1. ordered Rb0.5K0.5N2(010) surface (C2/m), 8.9 Å film: r2SCAN meta-GGA calculated band gap 0.0 eV